1. Ge3C (P-4m2), under uniaxial strain of -2% in the [100] direction: PBE cell volume per atom 17.4 Å^3/atom